DFT results

## rhombohedral LaYSbBi in R3m, No. 160, -2% uniaxial strain along [11-20]
DFT-HSE06 results
density of electronic states g(E) within roughly 0.2 eV on either side of the Fermi level: 0.100 states/eV per atom
E_strained − E_unstrained: 3.053 meV per atom
tension-positive uniaxial stress: -1.432 GPa

## RhNiAgIn3 in Amm2
DFT-PBEsol results
density of electronic states g(E) within roughly 0.2 eV on either side of the Fermi level: 0.427 states/eV per atom